First-principles data

Au5AgAl intermetallic in P4/mmm, no. 123 / PET-OMAD-S (machine-learned potential) / elastic constant C44: 45.98 GPa / Poisson's ratio (Hill average): 0.421 / longitudinal speed of sound in a polycrystal: 3.259 km/s / transverse speed of sound in a polycrystal: 1.205 km/s / elastic Debye temperature: 157.4 K
Hg3S2Te in R3m, no. 160 / Stillinger-Weber (force field) / elastic constant C44: 17.67 GPa / Poisson's ratio (Hill average): 0.357 / longitudinal speed of sound in a polycrystal: 3.154 km/s / transverse speed of sound in a polycrystal: 1.486 km/s / elastic Debye temperature: 164.8 K
Zr2Sn in I4/mmm / PET-OMAD-S (machine-learned potential) / elastic constant C44: 67.55 GPa / Poisson's ratio (Hill average): 0.376
magnesium tin nitride in P3m1, no. 156 / r2SCAN / elastic constant C44: 53.83 GPa / Poisson's ratio (Hill average): 0.288 / longitudinal speed of sound in a polycrystal: 6.490 km/s / transverse speed of sound in a polycrystal: 3.541 km/s / elastic Debye temperature: 487.6 K
WCu2Al intermetallic in P4mm, no. 99 / EAM (force field) / elastic constant C44: 61.37 GPa / Poisson's ratio (Hill average): 0.334 / longitudinal speed of sound in a polycrystal: 4.152 km/s / transverse speed of sound in a polycrystal: 2.071 km/s / elastic Debye temperature: 282.8 K
calcium silver fluoride CaAgF4 in I4/mcm, no. 140 / PET-MAD-S 1.6 (machine-learned potential) / elastic constant C44: 30.87 GPa / Poisson's ratio (Hill average): 0.328 / longitudinal speed of sound in a polycrystal: 5.162 km/s / transverse speed of sound in a polycrystal: 2.613 km/s / elastic Debye temperature: 364.1 K
aluminum lead oxide AlPbO3 in P-31m, no. 162 / MACE-MPA-0 (machine-learned potential) / elastic constant C44: 3.85 GPa / Poisson's ratio (Hill average): 0.235
Rb4Sr4AsPBi2 in I4mm, no. 107 / MACE-MPA-0+D3(BJ) (machine-learned potential) / elastic constant C44: 1.82 GPa / Poisson's ratio (Hill average): 0.368
CsIrS2 in R-3m / SevenNet-l3i5 (machine-learned potential) / elastic constant C44: 22.22 GPa / Poisson's ratio (Hill average): 0.333 / longitudinal speed of sound in a polycrystal: 4.077 km/s / transverse speed of sound in a polycrystal: 2.041 km/s / elastic Debye temperature: 239.2 K
Ga2InB2P5 in R3m, no. 160 / PBEsol / elastic constant C44: 51.21 GPa / Poisson's ratio (Hill average): 0.263 / Vickers hardness (empirical estimate): 8.013 GPa / longitudinal speed of sound in a polycrystal: 6.346 km/s / transverse speed of sound in a polycrystal: 3.598 km/s / elastic Debye temperature: 459.2 K
cesium sodium lithium selenide CsNaLi2Se2 in P4mm, no. 99 / PET-MAD-S 1.6 (machine-learned potential) / elastic constant C44: 7.13 GPa / Poisson's ratio (Hill average): 0.275 / longitudinal speed of sound in a polycrystal: 3.214 km/s / transverse speed of sound in a polycrystal: 1.791 km/s / elastic Debye temperature: 199.0 K
cesium beryllium phosphide CsBeP in P4/nmm, no. 129 / PET-OMat-S+D3(BJ) (machine-learned potential) / elastic constant C44: 18.52 GPa / Poisson's ratio (Hill average): 0.179 / longitudinal speed of sound in a polycrystal: 3.519 km/s / transverse speed of sound in a polycrystal: 2.200 km/s / elastic Debye temperature: 252.8 K
Ga4Al2BAs7 in R3m / PET-OMAD-S (machine-learned potential) / elastic constant C44: 34.98 GPa / Poisson's ratio (Hill average): 0.265 / Vickers hardness (empirical estimate): 5.926 GPa / longitudinal speed of sound in a polycrystal: 5.053 km/s / transverse speed of sound in a polycrystal: 2.858 km/s / elastic Debye temperature: 340.7 K
PtCdAg2 intermetallic in P4mm, no. 99 / MACE-MPA-0 (machine-learned potential) / elastic constant C44: 46.54 GPa / Poisson's ratio (Hill average): 0.344 / longitudinal speed of sound in a polycrystal: 3.425 km/s / transverse speed of sound in a polycrystal: 1.670 km/s / elastic Debye temperature: 213.6 K
Sc3Ir2In3 intermetallic in P-62m, no. 189 / SevenNet-l3i5 (machine-learned potential) / elastic constant C44: 27.32 GPa / Poisson's ratio (Hill average): 0.374 / longitudinal speed of sound in a polycrystal: 3.806 km/s / transverse speed of sound in a polycrystal: 1.706 km/s / elastic Debye temperature: 210.4 K
Y3Ni2CuAl3 intermetallic in P-62m, no. 189 / MACE-MPA-0 (machine-learned potential) / elastic constant C44: 62.18 GPa / Poisson's ratio (Hill average): 0.286 / longitudinal speed of sound in a polycrystal: 5.142 km/s / transverse speed of sound in a polycrystal: 2.816 km/s / elastic Debye temperature: 353.0 K
vanadium tin oxide VSnO2 in R-3m, no. 166 / SevenNet-l3i5 (machine-learned potential) / elastic constant C44: 24.74 GPa / Poisson's ratio (Hill average): 0.394
titanium gold silicide TiAuSi2 in P4/mmm, no. 123 / SevenNet-0 (machine-learned potential) (remark: doubtful: it relaxed to a cell whose proportions differ from the given one's by over 8%) / elastic constant C44: 32.77 GPa / Poisson's ratio (Hill average): 0.399 / longitudinal speed of sound in a polycrystal: 4.441 km/s / transverse speed of sound in a polycrystal: 1.823 km/s / elastic Debye temperature: 245.9 K
barium scandium arsenide BaSc2As2 in I4/mmm, no. 139 / PET-MAD-S 1.6 (machine-learned potential) / elastic constant C44: 13.09 GPa / Poisson's ratio (Hill average): 0.314 / longitudinal speed of sound in a polycrystal: 4.044 km/s / transverse speed of sound in a polycrystal: 2.106 km/s / elastic Debye temperature: 234.5 K
CuAg4In3 intermetallic in P-6m2, no. 187 / PET-OMat-S (machine-learned potential) / elastic constant C44: 5.34 GPa / Poisson's ratio (Hill average): 0.414 / longitudinal speed of sound in a polycrystal: 2.947 km/s / transverse speed of sound in a polycrystal: 1.127 km/s / elastic Debye temperature: 139.1 K
Al4InP2N3 in R3m, no. 160 / PET-OMat-S (machine-learned potential) / elastic constant C44: 47.33 GPa / Poisson's ratio (Hill average): 0.289 / Vickers hardness (empirical estimate): 8.221 GPa / longitudinal speed of sound in a polycrystal: 7.204 km/s / transverse speed of sound in a polycrystal: 3.922 km/s / elastic Debye temperature: 524.4 K
copper mercury indium telluride CuHg2InTe4 in I-42m, no. 121 / PBEsol / elastic constant C44: 24.10 GPa / Poisson's ratio (Hill average): 0.336 / longitudinal speed of sound in a polycrystal: 3.121 km/s / transverse speed of sound in a polycrystal: 1.552 km/s / elastic Debye temperature: 163.3 K
cadmium indium gallium oxide Cd2InGa3O8 in R-3m, no. 166 / PET-OMAD-S (machine-learned potential) / elastic constant C44: 49.43 GPa / Poisson's ratio (Hill average): 0.340 / longitudinal speed of sound in a polycrystal: 5.924 km/s / transverse speed of sound in a polycrystal: 2.919 km/s / elastic Debye temperature: 425.8 K
InSbS2 in P4/mmm, no. 123 / PBEsol / elastic constant C44: 8.00 GPa / Poisson's ratio (Hill average): 0.376 / longitudinal speed of sound in a polycrystal: 4.069 km/s / transverse speed of sound in a polycrystal: 1.813 km/s / elastic Debye temperature: 215.6 K
Co4Al3Sn in P4/mmm / MACE-MPA-0 (machine-learned potential) / elastic constant C44: 104.4 GPa / Poisson's ratio (Hill average): 0.295 / longitudinal speed of sound in a polycrystal: 6.340 km/s / transverse speed of sound in a polycrystal: 3.419 km/s / elastic Debye temperature: 490.9 K
strontium calcium germanide SrCaGe in F-43m, no. 216 / PBEsol / elastic constant C44: 14.37 GPa / Poisson's ratio (Hill average): 0.255 / longitudinal speed of sound in a polycrystal: 4.201 km/s / transverse speed of sound in a polycrystal: 2.411 km/s / elastic Debye temperature: 248.3 K
In5Ga3Sb8 in R3m / PET-OMAD-S (machine-learned potential) / elastic constant C44: 20.05 GPa / Poisson's ratio (Hill average): 0.283 / Vickers hardness (empirical estimate): 3.367 GPa / longitudinal speed of sound in a polycrystal: 3.614 km/s / transverse speed of sound in a polycrystal: 1.988 km/s / elastic Debye temperature: 207.1 K
TiPd5P in P4/mmm / PET-OMat-S (machine-learned potential) / elastic constant C44: 59.87 GPa / Poisson's ratio (Hill average): 0.342 / longitudinal speed of sound in a polycrystal: 5.052 km/s / transverse speed of sound in a polycrystal: 2.475 km/s / elastic Debye temperature: 334.0 K
Cd2Hg2Se3Te in P-4m2, no. 115 / LDA / elastic constant C44: 21.86 GPa / Poisson's ratio (Hill average): 0.374 / longitudinal speed of sound in a polycrystal: 3.251 km/s / transverse speed of sound in a polycrystal: 1.457 km/s / elastic Debye temperature: 159.1 K
Al2GaPAs2 in I-4m2, no. 119 / GFN1-xTB (tight binding) / elastic constant C44: 41.95 GPa / Poisson's ratio (Hill average): 0.286 / Vickers hardness (empirical estimate): 4.888 GPa / longitudinal speed of sound in a polycrystal: 5.332 km/s / transverse speed of sound in a polycrystal: 2.919 km/s / elastic Debye temperature: 344.9 K
silver magnesium aluminum oxide AgMg2AlO4 in I-42m, no. 121 / PET-OMat-S (machine-learned potential) / elastic constant C44: 53.70 GPa / Poisson's ratio (Hill average): 0.350 / longitudinal speed of sound in a polycrystal: 6.324 km/s / transverse speed of sound in a polycrystal: 3.039 km/s / elastic Debye temperature: 437.2 K
Ti6BAs2 in P-62m, no. 189 / MACE-MPA-0 (machine-learned potential) / elastic constant C44: 106.6 GPa / Poisson's ratio (Hill average): 0.279 / longitudinal speed of sound in a polycrystal: 7.137 km/s / transverse speed of sound in a polycrystal: 3.954 km/s / elastic Debye temperature: 533.4 K